BeLu$_{2}$Si [P2$_{1}$/m, No. 11] by r²SCAN -> D$_{calc}$ 8.20 g/cm3, energy relative to competing phases 53 meV/atom, cohesive energy E$_{c}$ 4.79 eV per atom, DOS(E$_{F}$) 0.52 per eV per atom
WMg$_{3}$N$_{4}$(010) [Pmn2$_{1}$, No. 31] by r²SCAN -> γ$_{surf}$ 1.23 J/m²